Computed values

When La₃ScSe₄O₄ (#5) is calculated with MACE-MPA-0 (machine-learned potential) (remark: doubtful: the cell and its end members may not have kept one structure), the mixing enthalpy with respect to Cmce ScSeO and Cmce LaSeO is 18.97 meV/atom.